Simulation summary

Within the RPA on a second structure type (on r2SCAN's orbitals), GaAs is found to have a relative energy of the rock-salt form by the RPA of 403 meV per atom.

Within the RPA on a second structure type (on r2SCAN's orbitals), zinc blende MnS is found to have a relative energy of the rock-salt form by the RPA of -19 meV per atom.

hexagonal CdTe was studied in the RPA on a second structure type (on r2SCAN's orbitals), where its relative energy of the rock-salt form by the RPA equals 160 meV per atom.

Within the RPA on a second structure type (on r2SCAN's orbitals), wurtzite CuI (P6_3mc) is found to have a relative energy of the rock-salt form by the RPA of 222 meV per atom.

Within the RPA on a second structure type (on r2SCAN's orbitals), zinc blende MgTe is found to have a relative energy of the rock-salt form by the RPA of 49 meV per atom.